## Si(110), with one H on each top Si atom, after replacing 2.4 H per nm² by Br, reaction H(surface) + HBr(g) → Br(surface) + H2(g), 1.25 nm² cell
rev-vdW-DF2//r2SCAN+rVV10 results
remark: r2SCAN+rVV10 missed its lab check on metals
coverage-averaged reaction energy, 0 → this coverage: -0.88 eV
avg. reaction energy, initial coverage 0.8 nm⁻², final coverage as stated: -0.88 eV

## the aqueous cleavage of the Si-F bond of SiH3-F by OH⁻, 3 further explicit waters, etchant at 1 mol/L, associative path
PBE0-D3(BJ)/SMD//B3LYP-D4 results
remark: this method missed its lab check; no saddle was found, so a constrained structure stands in for it; in ωB97M-V/SMD it lies below a neighboring minimum, so is no barrier from that side
ΔG‡(TS1) vs. separated reactants (Si–O formation + H transfer, 25 °C): 29.6 kJ/mol

## CH2C(C)CH2 adsorbed on the Si-terminated (112) surface of tetragonal MoSi2
r2SCAN+rVV10//rev-vdW-DF2 results
remark: the same calculation in rev-vdW-DF2 missed its lab check
ΔE_form (ref. CH4(g) and H2(g)): 4.30 eV

## Mo(C6H6)2 on unpassivated Cu2O(111), intact molecule, surface coverage 0.81 nm^-2
r2SCAN+rVV10 results
remark: at best metastable, as a reacted form is lower in r2SCAN+rVV10
shortest adsorbate–surface C–Cu distance: 2.12 Å
largest adsorption-induced change in Mo-C bond length: -0.045 Å
largest adsorption-induced change in C-C bond length: 0.040 Å

## gaseous SnBr2I, name: dibromoiodotin
ωB97M-V//ωB97X-D3(BJ) results
remark: not checked against measurements; probably a little low, as the bonds to iodine come out too short
vertical electron affinity (VEA): 3.24 eV
first VDE of the corresponding monoanion: 4.27 eV

## 4H-SiC (P63mc), Ti on Si's site next to interstitial N, 4H polytype, charge -1, Cs symmetry, local vibrational mode: the highest of 4, an asymmetric C-N-Si stretch
r2SCAN results
ω_harm: 1425 1/cm
harmonic LVM frequency (defect nitrogen as ¹⁵N instead of ¹⁴N): 1395 1/cm
ω_harm (one ¹²C → ¹³C, 1.38 Å from defect N): 1408 1/cm

## clean GaN(10-10) surface, reaction AlCl3(g) → AlCl2* + Cl* (dissociative adsorption; AlCl2 goes to the N atom and Cl to the Ga atom) at two top atoms that surface each other across a trough (bare Ga and bare N), 1.32 nm² slab cell
r2SCAN+rVV10 results
remark: not checked against measurements
energy of adsorption before reaction, with negative values for bound states: -3.42 eV
product energy referenced to the separated reactants: -3.27 eV

## elementary step MoCl5* + * → MoCl4* + Cl* on Mo(321)
harmonic transition-state theory on rev-vdW-DF2 results
remark: this method missed its lab check on barriers; the saddle has no imaginary mode on a rigid slab; it probably has a faster way to split; the saddle is mainly another motion than the bond's breaking; further bonds break past the saddle
200 °C forward rate constant, log10(k/s⁻¹): 12.3
300 °C forward rate constant, log10(k/s⁻¹): 12.3
400 °C forward rate constant, log10(k/s⁻¹): 12.3
log10 of the reverse reaction rate per site in s⁻¹ at unit coverages and 300 °C: 1.5
log10 of the probability of reaction per surface impingement from the gas at 300 °C: 0.0